When Li3GaAl2O6 (C2/m) is calculated with GGA-PBEsol (remark: without LO-TO splitting), the highest Γ-point phonon frequency is 705 cm⁻¹. When BiSbSeTe2 (R3m) is calculated with PBEsol+D3(BJ) (remark: without LO-TO splitting), the highest Γ-point phonon frequency is 179 cm⁻¹. We ran GGA-PBEsol on PdNiGe (Pmn21) (remark: without LO-TO splitting) and found that its highest Γ-point phonon frequency is 260 cm⁻¹. We ran GGA-PBEsol on WGeSi (#65) (remark: without LO-TO splitting) and found that its highest Γ-point phonon frequency is 403 cm⁻¹. We ran vdW-DF-cx on Ni3Al4 (#12) (remark: without LO-TO splitting) and found that its highest Γ-point phonon frequency is 375 cm⁻¹. We ran EAM (force field) on FeCu (#123) (remark: without LO-TO splitting) and found that its highest Γ-point phonon frequency is 267 cm⁻¹. When CsKSe (#216) is calculated with GGA-PBEsol (remark: without LO-TO splitting), the highest Γ-point phonon frequency is 101 cm⁻¹. When TiTaWMo (#35) is calculated with SevenNet-l3i5 (machine-learned potential) (remark: without LO-TO splitting), the highest Γ-point phonon frequency is 230 cm⁻¹.